First-principles data

Crystal & Symmetry & Theory & Superconducting temperature by anisotropic Eliashberg theory [K] & experiment \\
\hline
PdGaSi & F-43m & anisotropic Eliashberg theory in PBEsol & 2.5 & - \\
CsCl-type TlLa & Pm$\bar{3}$m & anisotropic Eliashberg theory in PBEsol & 0.6 & - \\
hexagonal Pd$_{5}$La & P6/mmm & anisotropic Eliashberg theory in PBEsol & 1.6 & - \\
cubic AlZr$_{3}$H & Pm$\bar{3}$m & anisotropic Eliashberg theory in PBEsol & 2.2 & - \\
hexagonal PdBaSb & P$\bar{6}$m2 & anisotropic Eliashberg theory in PBEsol & 0.7 & - \\
orthorhombic Cu$_{2}$Ca & Imma & anisotropic Eliashberg theory in PBEsol & 0.0 & - \\
orthorhombic BiBa$_{2}$Sb$_{2}$ & Immm & anisotropic Eliashberg theory in PBEsol & 7.0 & - \\
tetragonal Bi$_{4}$InLa$_{2}$ & P$\bar{4}$m2 & anisotropic Eliashberg theory in PBEsol & 0.0 & - \\
tetragonal Zn$_{2}$PtPdBa & I4mm & anisotropic Eliashberg theory in PBEsol & 0.0 & - \\
orthorhombic In$_{2}$MgTe$_{3}$ & Immm & anisotropic Eliashberg theory in PBEsol & 0.4 & - \\
YGaI & P-3m1 & anisotropic Eliashberg theory in PBEsol & 0.0 & - \\
cubic Os$_{2}$Y & Fd$\bar{3}$m & anisotropic Eliashberg theory in PBEsol & 10.2 & Os2Y (C14, P63/mmc): superconducting temperature 4.7 K \\